Computed values

At the r2SCAN+rVV10 level, Ba2SnSbAs (P21/m) shows a field gradient Vzz (As) of 17.2 ×10²¹ V/m², a field gradient's asymmetry (As) of 0.09, a quadrupole coupling size (As) of 129 MHz and a highest NQR line (As) of 64.8 MHz.